Relaxed structures from a DFT study of interstitial O at the Σ3 (112)[1-10] symmetric tilt grain boundary in diamond-cubic Si

They can include metastable forms and reference structures, such as a clean host or a free molecule. Learned potentials proposed many of the starting structures, and made any amorphous part.

A periodic cell (OSi224), relaxed in r2SCAN:
225
Lattice="11.549 9.4297 0 -3.8497 9.4297 0 0 0 31.8957" pbc="T T T"
Si -2.778 10.246 0.086
Si 0.859 10.244 0.081
Si 4.918 10.247 0.081
Si 8.557 10.246 0.075
Si 2.887 11.463 0.44
Si 10.588 11.462 0.442
Si -0.958 11.699 0.495
Si 6.738 11.699 0.49
Si 0.897 6.318 1.678
Si 4.879 6.319 1.675
Si -2.182 8.614 1.722
Si 0.271 8.614 1.727
Si 5.507 8.614 1.716
Si 7.961 8.615 1.713
Si 4.743 15.748 1.672
Si 8.732 15.749 1.676
Si -0.961 2.994 2.667
Si 2.892 3.179 2.692
Si 2.89 5.578 2.736
Si 2.885 12.422 2.666
Si 6.737 12.61 2.685
Si 6.737 15.008 2.729
Si -0.961 5.374 2.775
Si 2.886 14.802 2.771
Si 0.992 2.336 3.814
Si 0.938 11.763 3.822
Si 4.837 11.764 3.809
Si 8.635 11.766 3.811
Si -2.801 9.41 3.866
Si 0.883 9.407 3.882
Si 4.888 9.409 3.862
Si 8.58 9.41 3.86
Si 2.892 8.636 4.911
Si 6.739 18.066 4.881
Si -0.962 6.224 4.99
Si 6.734 6.223 4.984
Si 2.891 6.279 4.979
Si 6.737 15.71 4.969
Si -0.966 8.593 5.086
Si 6.732 8.593 5.06
Si 0.971 3.121 6.026
Si 0.961 12.542 6.039
Si 4.813 12.549 6.021
Si 8.656 12.55 6.024
Si 0.974 5.474 6.094
Si 4.806 5.467 6.097
Si 4.82 14.902 6.085
Si 8.65 14.904 6.09
Si 10.592 9.415 7.136
Si -0.965 11.751 7.139
Si 2.895 11.768 7.134
Si 6.732 11.758 7.123
Si 10.589 11.775 7.114
Si 2.899 9.408 7.181
Si -0.969 9.393 7.291
Si 6.73 9.398 7.253
Si 4.812 6.245 8.324
Si 0.972 6.259 8.319
Si -2.931 8.607 8.344
Si 0.988 8.61 8.346
Si 8.685 8.61 8.283
Si 4.817 15.689 8.306
Si 8.651 15.688 8.315
Si 4.812 8.596 8.351
Si -0.961 3.138 9.318
Si 2.885 3.116 9.345
Si 2.899 12.552 9.344
Si 6.729 12.563 9.325
Si -0.964 5.502 9.434
Si 2.898 14.92 9.443
Si 6.73 14.928 9.446
Si 2.887 5.479 9.451
Si 0.948 2.294 10.39
Si 0.97 11.726 10.393
Si 4.824 11.709 10.395
Si 8.661 11.746 10.361
Si 8.674 9.401 10.494
Si -2.949 9.392 10.584
Si 0.984 9.387 10.58
Si 4.853 9.373 10.593
Si -0.962 6.316 11.672
Si 2.884 6.277 11.69
Si 6.765 6.284 11.69
Si 2.935 8.639 11.74
Si -1.005 8.67 11.706
Si 6.818 8.652 11.746
Si 6.712 15.748 11.685
Si 10.512 8.678 11.765
Si 0.969 12.555 12.545
Si 8.656 12.632 12.491
Si 0.921 3.071 12.56
Si 4.851 12.48 12.567
Si 0.943 5.421 12.719
Si 4.824 5.463 12.726
Si 4.829 14.827 12.731
Si 8.652 14.951 12.718
Si 2.869 2.481 13.723
Si 2.906 11.889 13.728
Si 6.818 11.866 13.716
Si 10.503 11.883 13.716
O 0.956 9.399 13.928
Si -0.668 9.575 13.915
Si 2.582 9.558 13.927
Si 7.423 9.572 13.913
Si 9.899 9.585 13.922
Si 0.947 5.323 15.06
Si 4.82 5.426 15.076
Si 4.823 14.729 15.074
Si 8.651 14.869 15.072
Si -1.011 4.053 15.473
Si 2.908 4.067 15.483
Si 2.864 13.475 15.485
Si 6.781 13.46 15.476
Si 6.849 8.615 16.038
Si 10.471 8.622 16.041
Si -0.973 8.612 16.08
Si 2.883 8.596 16.084
Si 0.948 7.226 16.391
Si 4.86 7.357 16.448
Si 8.664 7.168 16.452
Si -2.939 7.364 16.451
Si -1.032 3.122 17.624
Si 2.947 3.125 17.63
Si 2.824 12.541 17.631
Si 6.8 12.54 17.632
Si 2.191 10.247 17.669
Si 7.431 10.245 17.684
Si -0.28 10.255 17.678
Si 9.884 10.255 17.674
Si 0.955 6.283 18.6
Si 4.809 15.682 18.648
Si 0.955 3.876 18.678
Si 4.816 4.045 18.735
Si 4.831 6.416 18.658
Si 4.811 13.283 18.693
Si 8.658 13.475 18.738
Si 8.644 15.848 18.658
Si -0.937 7.103 19.767
Si 2.856 7.098 19.752
Si 6.772 7.095 19.796
Si -0.882 9.46 19.836
Si 2.806 9.454 19.816
Si 6.818 9.451 19.841
Si 10.507 9.454 19.816
Si 6.698 16.527 19.783
Si 0.952 0.806 20.853
Si 0.955 3.165 20.921
Si 4.802 10.226 20.858
Si 0.965 12.629 20.948
Si 4.809 12.582 20.934
Si 0.975 10.261 21.039
Si 8.675 10.263 21.038
Si 8.664 12.631 20.95
Si 2.876 3.96 22.038
Si -0.957 6.321 21.986
Si 2.877 6.312 21.965
Si 6.745 6.314 22.007
Si 6.726 13.389 22.045
Si 6.726 15.741 21.987
Si -0.955 3.966 22.053
Si 2.895 13.389 22.057
Si -2.896 7.095 23.076
Si 0.971 7.104 23.089
Si 4.797 7.089 23.077
Si 8.67 7.104 23.105
Si -2.91 9.456 23.118
Si 4.789 9.45 23.122
Si 0.98 9.463 23.239
Si 8.68 9.464 23.239
Si -0.988 10.252 24.245
Si 6.711 10.251 24.245
Si -0.958 3.186 24.281
Si 2.878 3.173 24.259
Si 2.908 10.262 24.346
Si 10.608 10.266 24.344
Si 2.891 12.611 24.285
Si 6.728 12.601 24.264
Si 0.975 6.306 25.292
Si 4.792 6.302 25.285
Si 4.825 15.735 25.303
Si 8.646 15.735 25.284
Si 0.97 3.941 25.406
Si 4.799 3.935 25.394
Si 4.819 13.37 25.408
Si 8.65 13.367 25.394
Si -0.967 7.119 26.313
Si 6.729 7.119 26.314
Si 2.886 7.158 26.363
Si 6.74 16.59 26.363
Si -0.982 9.461 26.453
Si 6.717 9.46 26.452
Si 2.895 9.49 26.609
Si 10.595 9.492 26.608
Si 0.993 3.132 27.645
Si 0.927 12.561 27.637
Si 4.842 12.561 27.647
Si 8.628 12.562 27.636
Si -2.819 10.198 27.732
Si 0.884 10.197 27.704
Si 4.88 10.198 27.73
Si 8.583 10.198 27.701
Si -0.964 6.234 28.441
Si 6.732 6.233 28.441
Si 2.887 6.423 28.546
Si 6.739 15.854 28.547
Si -0.965 3.915 28.661
Si 2.887 4.063 28.683
Si 2.883 13.344 28.66
Si 6.737 13.494 28.681
Si -2.81 6.996 29.67
Si 0.884 6.996 29.666
Si 4.888 6.996 29.669
Si 4.734 16.426 29.662
Si -2.193 9.284 29.877
Si 0.271 9.285 29.866
Si 5.506 9.284 29.874
Si 7.97 9.286 29.861
Si -0.962 3.993 31.01
Si 2.888 4.146 31.019
Si 2.886 13.424 31.009
Si 6.737 13.578 31.018
Si 0.917 5.395 31.421
Si 4.857 5.394 31.421
Si 4.765 14.824 31.417
Si 8.709 14.823 31.422

A periodic cell (OSi224), relaxed in r2SCAN:
225
Lattice="11.549 9.4297 0 -3.8497 9.4297 0 0 0 31.8957" pbc="T T T"
Si -2.782 10.248 0.07
Si 0.858 10.243 0.074
Si 4.919 10.246 0.074
Si 8.558 10.243 0.073
Si 2.886 11.46 0.436
Si 10.585 11.46 0.433
Si -0.961 11.697 0.487
Si 6.739 11.696 0.488
Si 0.889 6.322 1.671
Si 4.875 6.322 1.668
Si -2.196 8.616 1.699
Si 0.258 8.617 1.714
Si 5.51 8.615 1.706
Si 7.963 8.616 1.714
Si 4.74 15.749 1.673
Si 8.722 15.752 1.666
Si -0.974 2.999 2.653
Si 2.881 3.186 2.678
Si 2.883 5.584 2.725
Si 2.878 12.427 2.658
Si 6.733 12.614 2.68
Si 6.733 15.012 2.728
Si -0.972 5.378 2.764
Si 2.88 14.807 2.767
Si 0.977 2.344 3.793
Si -2.831 9.419 3.831
Si 4.882 9.417 3.843
Si 0.926 11.772 3.809
Si 4.831 11.772 3.799
Si 8.629 11.771 3.81
Si 0.865 9.417 3.866
Si 8.571 9.416 3.864
Si 2.884 8.648 4.878
Si 10.581 8.646 4.887
Si -0.981 6.236 4.974
Si 6.723 6.233 4.979
Si 2.879 6.291 4.965
Si -1.003 8.605 5.043
Si 6.729 15.719 4.967
Si 6.717 8.603 5.056
Si 0.947 3.137 5.999
Si 0.943 12.559 6.021
Si 4.806 12.564 6.006
Si 8.648 12.559 6.023
Si 0.957 5.487 6.072
Si 4.79 5.483 6.089
Si 4.81 14.916 6.08
Si 8.642 14.913 6.091
Si 2.856 2.346 7.108
Si 2.891 9.429 7.136
Si 2.882 11.789 7.107
Si 6.719 11.771 7.115
Si 10.583 11.786 7.114
Si -1.023 9.416 7.229
Si 6.713 9.411 7.248
Si 10.588 9.425 7.151
Si 0.941 8.632 8.213
Si 0.948 6.284 8.29
Si 4.792 6.268 8.315
Si 4.787 8.618 8.341
Si 8.669 8.626 8.28
Si 4.806 15.707 8.301
Si 8.644 15.698 8.318
Si -2.93 8.617 8.371
Si -0.962 3.146 9.322
Si 2.844 3.159 9.306
Si 2.886 12.583 9.313
Si 6.717 12.578 9.315
Si -0.966 5.513 9.432
Si 2.858 5.52 9.439
Si 6.73 5.519 9.435
Si 6.718 14.941 9.443
Si 0.933 11.786 10.326
Si 0.947 2.298 10.398
Si 0.901 9.44 10.391
Si 4.803 11.734 10.377
Si 8.65 11.759 10.351
Si 8.657 9.417 10.491
Si -2.921 9.393 10.634
Si 4.804 9.402 10.585
Si 2.769 8.716 11.572
Si -0.944 6.313 11.678
Si 2.831 6.349 11.676
Si 6.753 6.317 11.684
Si -0.914 8.679 11.716
Si 6.787 8.68 11.741
Si 6.701 15.751 11.685
Si 10.5 8.683 11.765
Si 8.647 12.633 12.484
Si 0.918 12.69 12.452
Si 0.948 3.031 12.586
Si 4.815 12.475 12.559
Si 0.953 5.397 12.735
Si 4.784 5.577 12.722
Si 4.81 14.827 12.725
Si 8.653 14.955 12.708
Si 2.16 9.692 13.624
Si 2.793 11.949 13.641
Si 2.95 2.442 13.698
Si 6.797 11.866 13.71
Si 10.497 11.869 13.707
Si -0.276 9.584 13.872
Si 7.403 9.57 13.919
Si 9.878 9.579 13.921
O 3.028 8.824 14.71
Si 0.974 5.271 15.078
Si 4.814 5.426 15.085
Si 4.813 14.712 15.068
Si 8.667 14.867 15.061
Si -1.004 4.03 15.468
Si 2.94 4.015 15.478
Si 2.842 13.454 15.466
Si 6.785 13.462 15.47
Si -0.807 8.607 16.019
Si 10.499 8.611 16.024
Si 6.856 8.596 16.052
Si 2.89 8.442 16.302
Si 8.684 7.154 16.447
Si -2.858 7.402 16.384
Si 0.961 7.105 16.505
Si 4.912 7.284 16.55
Si -1.016 3.098 17.62
Si 2.975 3.091 17.636
Si 2.85 12.519 17.622
Si 6.822 12.529 17.624
Si -0.236 10.225 17.686
Si 2.218 10.231 17.711
Si 7.45 10.23 17.686
Si 9.903 10.234 17.669
Si 4.835 15.667 18.645
Si 8.687 15.858 18.614
Si 0.975 3.815 18.697
Si 0.966 6.206 18.688
Si 4.873 6.351 18.729
Si 4.834 13.269 18.687
Si 8.681 13.476 18.721
Si 4.844 3.992 18.758
Si -0.926 7.073 19.797
Si 2.884 7.059 19.786
Si 6.813 7.072 19.824
Si -0.86 9.429 19.841
Si 2.825 9.421 19.85
Si 6.837 9.432 19.843
Si 10.526 9.437 19.813
Si 6.735 16.512 19.762
Si 0.974 3.123 20.939
Si -2.878 10.199 20.862
Si 4.824 10.204 20.869
Si 4.826 12.562 20.93
Si 8.681 12.622 20.938
Si 8.694 10.251 21.033
Si 0.987 12.588 20.968
Si 0.989 10.225 21.061
Si 2.894 3.932 22.047
Si -0.948 6.295 22.009
Si 2.898 6.284 21.994
Si 6.773 6.293 22.027
Si 6.744 13.372 22.039
Si 6.75 15.724 21.974
Si -0.94 3.941 22.057
Si 2.917 13.367 22.064
Si -2.886 7.069 23.091
Si 0.985 7.079 23.103
Si 4.82 7.071 23.09
Si -2.895 9.429 23.128
Si 4.807 9.432 23.131
Si 4.849 16.519 23.105
Si 8.697 9.451 23.235
Si 0.992 9.435 23.257
Si 6.729 10.236 24.247
Si -0.946 3.166 24.286
Si 2.892 3.151 24.268
Si -0.977 10.232 24.254
Si 10.622 10.248 24.347
Si 2.907 12.593 24.29
Si 6.743 12.586 24.261
Si 2.923 10.244 24.352
Si 0.986 6.286 25.303
Si 4.808 6.286 25.295
Si 4.844 15.722 25.303
Si 8.655 15.715 25.296
Si 0.982 3.923 25.41
Si 0.964 13.348 25.398
Si 8.662 13.349 25.398
Si 4.835 13.356 25.409
Si -0.957 7.105 26.317
Si 6.746 7.106 26.315
Si 2.899 7.145 26.365
Si 6.751 16.576 26.371
Si -0.973 9.446 26.458
Si 6.731 9.448 26.454
Si 2.906 9.476 26.613
Si 10.604 9.478 26.61
Si 1.001 3.119 27.648
Si 0.937 12.55 27.64
Si 8.636 12.549 27.64
Si 4.852 12.55 27.647
Si -2.811 10.186 27.73
Si 0.894 10.185 27.705
Si 4.891 10.187 27.729
Si 8.594 10.186 27.706
Si -0.958 6.224 28.443
Si 6.744 6.224 28.441
Si 2.894 6.414 28.547
Si 6.745 15.844 28.552
Si -0.958 3.905 28.66
Si 2.894 4.054 28.682
Si 2.893 13.335 28.66
Si 6.744 13.484 28.683
Si -2.803 6.989 29.669
Si 0.891 6.989 29.665
Si 4.896 6.989 29.666
Si 4.741 16.418 29.667
Si -2.188 9.276 29.871
Si 0.276 9.278 29.863
Si 5.512 9.276 29.872
Si 7.975 9.277 29.863
Si -0.961 3.99 31.007
Si 2.89 4.144 31.016
Si 2.89 13.419 31.008
Si 6.74 13.572 31.017
Si 0.918 5.39 31.419
Si 4.861 5.389 31.418
Si 4.768 14.819 31.42
Si 8.71 14.818 31.418

A periodic cell (OSi224), relaxed in r2SCAN:
225
Lattice="11.549 9.4297 0 -3.8497 9.4297 0 0 0 31.8957" pbc="T T T"
Si -2.78 10.246 0.082
Si 0.858 10.242 0.083
Si 4.918 10.246 0.087
Si 8.556 10.243 0.088
Si 2.885 11.462 0.445
Si 10.586 11.461 0.442
Si -0.96 11.698 0.494
Si 6.738 11.699 0.498
Si 0.894 6.316 1.68
Si 4.878 6.317 1.676
Si -2.188 8.612 1.718
Si 0.266 8.613 1.728
Si 5.511 8.612 1.721
Si 7.965 8.614 1.732
Si 4.742 15.746 1.682
Si 8.729 15.747 1.675
Si -0.966 2.99 2.67
Si 2.888 3.177 2.691
Si 2.888 5.575 2.736
Si 2.882 12.42 2.671
Si 6.738 12.607 2.694
Si 6.738 15.006 2.736
Si -0.966 5.371 2.775
Si 2.883 14.801 2.777
Si 0.987 2.332 3.811
Si 0.933 11.761 3.825
Si 4.836 11.761 3.812
Si 8.634 11.761 3.825
Si -2.812 9.406 3.861
Si 0.877 9.404 3.885
Si 4.888 9.406 3.863
Si 8.576 9.405 3.887
Si 2.893 8.632 4.904
Si 6.743 18.063 4.905
Si -0.969 6.22 4.99
Si 6.729 6.22 4.991
Si 2.888 6.275 4.978
Si 6.738 15.706 4.978
Si -0.98 8.59 5.079
Si 6.719 8.59 5.082
Si 0.964 3.116 6.022
Si 0.955 12.54 6.041
Si 4.813 12.546 6.023
Si 8.655 12.542 6.041
Si 0.969 5.468 6.088
Si 4.799 5.465 6.103
Si 4.818 14.898 6.086
Si 8.65 14.897 6.101
Si -0.955 2.339 7.13
Si -0.975 11.75 7.137
Si 2.893 11.765 7.128
Si 6.725 11.75 7.135
Si 2.905 9.405 7.169
Si 10.604 9.407 7.17
Si -0.986 9.39 7.28
Si 6.714 9.39 7.283
Si 4.803 6.242 8.331
Si 0.967 6.253 8.31
Si 0.982 8.603 8.289
Si 8.683 8.604 8.293
Si 4.816 15.684 8.307
Si 8.653 15.676 8.329
Si -2.913 8.597 8.393
Si 4.787 8.591 8.392
Si -0.95 3.127 9.338
Si 2.87 3.118 9.341
Si 6.722 12.549 9.338
Si 2.898 12.551 9.336
Si -0.957 5.494 9.443
Si 2.895 14.918 9.441
Si 6.725 14.915 9.449
Si 2.876 5.483 9.455
Si 0.957 2.276 10.418
Si 0.962 11.732 10.365
Si 4.809 11.695 10.405
Si 8.663 11.734 10.362
Si 0.976 9.391 10.496
Si 8.677 9.392 10.501
Si -2.9 9.372 10.657
Si 4.801 9.363 10.656
Si -0.936 6.299 11.685
Si 2.854 6.29 11.696
Si 6.769 6.288 11.684
Si 6.702 15.724 11.686
Si -0.891 8.664 11.751
Si 2.814 8.654 11.773
Si 6.811 8.652 11.752
Si 10.515 8.659 11.78
Si 0.961 12.611 12.496
Si 8.659 12.616 12.491
Si 0.959 3.015 12.604
Si 4.808 12.425 12.589
Si 0.954 5.378 12.74
Si 4.816 5.5 12.707
Si 4.813 14.788 12.725
Si 8.655 14.935 12.701
Si 2.957 2.436 13.728
Si 2.812 11.839 13.714
Si 6.807 11.844 13.708
Si 10.509 11.868 13.725
Si -0.286 9.568 13.916
Si 2.194 9.552 13.921
Si 7.427 9.561 13.913
Si 9.891 9.577 13.925
Si 8.632 14.827 15.047
Si 0.95 5.343 15.081
Si 4.835 5.39 15.053
Si 4.816 14.71 15.06
Si -1.006 4.053 15.474
Si 2.906 4.06 15.472
Si 2.867 13.441 15.462
Si 6.768 13.433 15.466
Si -0.973 8.586 15.995
Si 2.882 8.57 15.996
Si 6.85 8.606 16.03
Si 10.467 8.614 16.032
Si 8.662 7.155 16.443
Si -2.941 7.34 16.366
Si 4.859 7.33 16.367
Si 0.948 7.24 16.466
O 0.955 10.388 17.406
Si -1.043 3.131 17.626
Si 2.828 3.178 17.638
Si 2.573 10.255 17.64
Si 6.81 12.542 17.631
Si 2.944 12.586 17.634
Si 7.427 10.239 17.686
Si -0.661 10.27 17.65
Si 9.89 10.254 17.676
Si 4.823 6.376 18.599
Si 8.65 15.866 18.617
Si 0.897 3.94 18.717
Si 4.817 3.979 18.687
Si 0.93 6.321 18.658
Si 4.868 13.348 18.718
Si 8.655 13.489 18.73
Si 4.832 15.723 18.658
Si -0.972 7.122 19.789
Si 2.883 7.076 19.756
Si 6.754 7.082 19.771
Si 2.89 9.43 19.825
Si 6.818 9.441 19.842
Si 10.508 9.473 19.828
Si 6.722 16.555 19.777
Si -0.968 9.467 19.857
Si 0.918 0.829 20.905
Si 0.943 3.184 20.943
Si 4.834 10.231 20.895
Si 0.97 12.627 20.92
Si 4.82 12.591 20.941
Si 8.658 12.637 20.946
Si 0.98 10.261 20.954
Si 8.668 10.265 21.039
Si 2.886 3.955 22.033
Si -0.973 6.323 21.998
Si 2.89 6.304 21.969
Si 6.74 6.313 21.991
Si 2.893 13.388 22.046
Si 6.733 15.75 21.981
Si -0.969 3.971 22.069
Si 6.731 13.397 22.054
Si 0.973 7.104 23.073
Si 4.804 7.091 23.081
Si 8.668 7.107 23.09
Si 4.805 9.452 23.145
Si 8.645 16.533 23.092
Si -2.925 9.464 23.151
Si 0.982 9.466 23.178
Si 8.679 9.467 23.242
Si -0.975 10.252 24.231
Si -0.966 3.189 24.294
Si 2.884 3.17 24.255
Si 2.899 10.262 24.328
Si 6.72 10.255 24.264
Si 2.89 12.612 24.276
Si 6.732 12.605 24.272
Si 10.596 10.27 24.366
Si 0.977 6.31 25.282
Si 4.796 6.303 25.287
Si 4.823 15.737 25.293
Si 8.642 15.738 25.296
Si 0.974 3.944 25.4
Si 4.802 3.935 25.393
Si 4.816 13.371 25.405
Si 8.648 13.372 25.409
Si -0.962 7.12 26.312
Si 6.732 7.119 26.317
Si 2.887 7.159 26.359
Si -0.971 9.462 26.443
Si 6.733 16.591 26.368
Si 6.724 9.461 26.466
Si 2.891 9.491 26.598
Si 10.59 9.492 26.623
Si 0.995 3.135 27.64
Si 0.929 12.562 27.637
Si 4.84 12.562 27.645
Si 8.627 12.564 27.648
Si -2.812 10.2 27.723
Si 0.887 10.197 27.704
Si 4.877 10.199 27.727
Si 8.584 10.199 27.721
Si -0.962 6.234 28.44
Si 6.734 6.233 28.444
Si 2.886 6.424 28.544
Si 6.734 15.854 28.551
Si -0.962 3.915 28.661
Si 2.888 4.064 28.681
Si 2.884 13.344 28.663
Si 6.733 13.494 28.687
Si -2.809 6.997 29.667
Si 0.886 6.995 29.667
Si 4.887 6.996 29.669
Si 4.731 16.426 29.671
Si -2.19 9.285 29.871
Si 0.274 9.285 29.866
Si 5.5 9.285 29.876
Si 7.965 9.285 29.875
Si -0.962 3.993 31.011
Si 2.887 4.146 31.019
Si 2.885 13.422 31.012
Si 6.735 13.576 31.023
Si 0.917 5.394 31.422
Si 4.856 5.394 31.421
Si 4.763 14.824 31.425
Si 8.708 14.823 31.42

A periodic cell (OSi224), relaxed in r2SCAN:
225
Lattice="11.549 9.4297 0 -3.8497 9.4297 0 0 0 31.8957" pbc="T T T"
Si -2.775 10.249 0.086
Si 0.864 10.246 0.086
Si 4.924 10.249 0.087
Si 8.563 10.245 0.085
Si 2.892 11.465 0.442
Si 10.591 11.464 0.442
Si -0.954 11.7 0.496
Si 6.745 11.7 0.494
Si 0.898 6.315 1.681
Si 4.883 6.317 1.677
Si -2.181 8.61 1.714
Si 0.271 8.611 1.724
Si 5.516 8.611 1.716
Si 7.969 8.612 1.725
Si 4.747 15.745 1.68
Si 8.733 15.746 1.675
Si -0.963 2.988 2.668
Si 2.892 3.174 2.692
Si 2.892 5.572 2.734
Si 2.886 12.418 2.669
Si 6.741 12.604 2.69
Si 6.741 15.002 2.733
Si -0.963 5.368 2.773
Si 2.887 14.797 2.774
Si 0.99 2.326 3.808
Si 0.937 11.754 3.822
Si 4.84 11.755 3.807
Si 8.636 11.755 3.82
Si -2.805 9.401 3.854
Si 0.879 9.399 3.88
Si 4.89 9.4 3.857
Si 8.58 9.399 3.88
Si 2.894 8.622 4.893
Si 6.75 18.053 4.888
Si -0.967 6.212 4.988
Si 6.733 6.211 4.988
Si 2.89 6.266 4.975
Si 6.741 15.697 4.974
Si -0.976 8.581 5.075
Si 6.722 8.582 5.072
Si 0.964 3.106 6.019
Si 0.957 12.529 6.039
Si 4.815 12.534 6.017
Si 8.655 12.53 6.036
Si 0.97 5.457 6.083
Si 4.802 5.454 6.097
Si 4.821 14.886 6.082
Si 8.651 14.885 6.097
Si 10.615 9.394 7.147
Si -0.975 11.737 7.132
Si 6.726 11.737 7.131
Si 2.896 11.75 7.122
Si 10.592 11.754 7.123
Si 2.903 9.39 7.155
Si -0.982 9.377 7.276
Si 6.717 9.378 7.272
Si 0.965 6.238 8.304
Si 4.803 6.226 8.326
Si 0.985 8.587 8.285
Si 8.696 8.588 8.258
Si 4.817 15.668 8.302
Si 8.653 15.658 8.326
Si -2.91 8.578 8.382
Si 4.783 8.576 8.37
Si -0.956 3.107 9.332
Si 2.867 3.1 9.337
Si 2.9 12.529 9.331
Si 6.719 12.532 9.335
Si -0.957 5.473 9.438
Si 2.873 5.466 9.446
Si 2.895 14.893 9.432
Si 6.724 14.897 9.447
Si 0.951 2.25 10.404
Si 0.96 11.709 10.354
Si 4.81 11.68 10.411
Si 8.658 11.721 10.365
Si 0.976 9.368 10.495
Si 8.698 9.375 10.456
Si -2.898 9.346 10.646
Si 4.79 9.346 10.626
Si 6.819 8.62 11.649
Si -0.942 6.265 11.683
Si 2.845 6.269 11.685
Si 6.765 6.258 11.672
Si -0.892 8.628 11.745
Si 6.698 15.704 11.687
Si 2.816 8.633 11.771
Si 10.517 8.637 11.764
Si 0.949 12.587 12.482
Si 8.632 12.594 12.504
Si 0.939 2.979 12.589
Si 4.81 12.405 12.603
Si 0.952 5.34 12.729
Si 4.801 5.476 12.691
Si 4.81 14.769 12.732
Si 8.647 14.919 12.713
Si -0.91 11.816 13.696
Si 2.801 11.833 13.712
Si 6.797 11.798 13.742
Si 10.486 11.845 13.723
Si 7.413 9.486 13.783
Si -0.282 9.539 13.905
Si 2.182 9.547 13.914
Si 9.871 9.551 13.902
Si 4.761 5.326 15.032
Si 0.948 5.266 15.067
Si 4.815 14.684 15.073
Si 8.639 14.862 15.066
Si -1.027 4.033 15.473
Si 2.89 3.963 15.46
Si 2.838 13.434 15.467
Si 6.783 13.429 15.496
Si 6.733 8.404 15.792
Si -0.872 8.615 16.032
Si 2.763 8.59 16.02
Si 10.432 8.633 16.042
Si 4.735 7.268 16.319
Si 0.94 7.15 16.442
Si 8.637 7.146 16.435
Si -2.914 7.414 16.391
O 6.583 9.771 16.703
Si 2.966 3.113 17.639
Si -1.019 3.151 17.643
Si 2.838 12.542 17.63
Si -0.252 10.245 17.683
Si 2.21 10.24 17.67
Si 9.874 10.291 17.699
Si 6.83 12.735 17.738
Si 7.438 10.488 17.903
Si 0.967 6.273 18.65
Si 4.823 6.451 18.602
Si 8.689 15.951 18.643
Si 0.977 3.874 18.696
Si 4.832 4.068 18.726
Si 4.787 13.358 18.73
Si 4.787 15.744 18.659
Si 8.726 13.596 18.78
Si -0.91 7.147 19.796
Si 2.876 7.113 19.759
Si 6.75 7.168 19.776
Si 2.829 9.469 19.823
Si 10.52 9.492 19.832
Si 6.711 16.567 19.769
Si -0.853 9.492 19.855
Si 6.824 9.522 19.95
Si 0.971 0.823 20.869
Si 0.97 3.179 20.941
Si 4.792 10.274 20.906
Si 0.982 12.667 20.949
Si 1.003 10.3 21.043
Si 4.805 12.629 20.96
Si 8.686 12.689 20.974
Si 8.713 10.317 21.088
Si 2.891 3.983 22.047
Si 2.894 6.335 21.974
Si -0.946 6.35 22.006
Si 6.74 6.365 21.993
Si 6.737 15.778 21.98
Si -0.931 3.997 22.079
Si 2.896 13.44 22.073
Si 6.735 13.427 22.056
Si -2.889 7.118 23.088
Si 0.987 7.135 23.095
Si 4.804 7.124 23.091
Si 8.676 7.143 23.094
Si -2.897 9.478 23.134
Si 0.996 9.494 23.244
Si 4.785 9.485 23.155
Si 8.701 9.501 23.273
Si -0.943 3.21 24.301
Si 2.891 3.195 24.268
Si -0.974 10.275 24.254
Si 6.719 10.281 24.262
Si 2.895 12.646 24.297
Si 6.737 12.63 24.273
Si 2.909 10.296 24.37
Si 10.628 10.291 24.372
Si 0.988 6.33 25.297
Si 4.8 6.327 25.295
Si 4.831 15.763 25.295
Si 8.652 15.754 25.294
Si 0.986 3.965 25.417
Si 4.805 3.96 25.408
Si 4.827 13.398 25.415
Si 8.66 13.387 25.405
Si -0.957 7.137 26.318
Si 6.739 7.14 26.32
Si 2.895 7.182 26.372
Si 6.744 16.609 26.369
Si -0.971 9.478 26.46
Si 6.726 9.481 26.465
Si 2.899 9.512 26.626
Si 10.608 9.509 26.627
Si 0.934 12.576 27.646
Si 4.85 12.579 27.65
Si 8.635 12.576 27.644
Si 1.004 3.147 27.652
Si -2.806 10.213 27.741
Si 0.89 10.213 27.718
Si 4.888 10.216 27.74
Si 8.593 10.213 27.715
Si -0.956 6.245 28.443
Si 6.741 6.246 28.445
Si 2.894 6.437 28.553
Si 6.743 15.865 28.55
Si -0.956 3.926 28.663
Si 2.894 4.078 28.69
Si 2.891 13.357 28.664
Si 6.744 13.506 28.686
Si -2.804 7.004 29.671
Si 0.891 7.004 29.672
Si 4.896 7.006 29.674
Si 4.74 16.434 29.671
Si -2.185 9.291 29.88
Si 0.277 9.292 29.872
Si 5.513 9.293 29.879
Si 7.976 9.293 29.87
Si -0.957 3.997 31.012
Si 2.893 4.151 31.024
Si 2.892 13.428 31.012
Si 6.742 13.58 31.021
Si 0.921 5.398 31.423
Si 4.864 5.398 31.422
Si 4.771 14.828 31.423
Si 8.713 14.827 31.42
